{"formula": "GaAl2BBi4", "sg": "P3m1, No. 156", "xc": "SevenNet-0 (machine-learned potential)", "atomic volume [Å³/atom]": 30}
{"formula": "SnTiO3", "sg": "Amm2", "xc": "r2SCAN", "atomic volume [Å³/atom]": 13}